{"compound": "V_O centre in the near-interface region of the SiO2/4H-SiC(11-20) system", "system": "z = 2.0 Å into a-SiO2 (z = 0 at interface 1), bonding neighbors: 2 Si", "method": "HISS", "remark": "one site in one model; the defect moves or rebonds away from this site; a nearby site is lower; a lower state of another sort isn't counted; not converged with the cell's size; the same calculation in HSE06 missed its lab check", "transition level above valence band of 4H-SiC (0/-2) [eV]": 3.04}
{"compound": "V_O centre in the near-interface region of the Al2O3/4H-SiC(0001) system", "system": "a-Al2O3/4H-SiC(0001) Si-face, interface 1, 3.4 Å into the a-Al2O3, site bonded to 3 Al", "method": "HISS", "remark": "one site in one model; includes a wider rearrangement of the stack; not converged with the cell's size; a lower structure may be missing; the same calculation in HSE06 missed its lab check", "transition level above valence band of 4H-SiC (+2/0) [eV]": 2.51}